[PBE+U linear response, mean field] Mg3NiO4 (Pm-3m), transition: Néel: linear-response MFA antiferromagnetic transition temperature T_N = 468 K
[DFT-PBE] MgRh6P4 (P-6m2): theoretical band gap = 0.00 eV